Computed values

hydroxylated low-cristobalite SiO$_2$(101) with 4.9 non-geminal silanols per nm², after 3.7 HCl per nm² have adsorbed, 1.63 nm^2 surface supercell / r2SCAN+rVV10 (remark: from a provisional projection) / average ICOHP of the Cl-H bonds for added Cl coordinated to 1 H -6.50 eV / mean ICOBI per Cl–H bond, added Cl with 1 H neighbors 0.72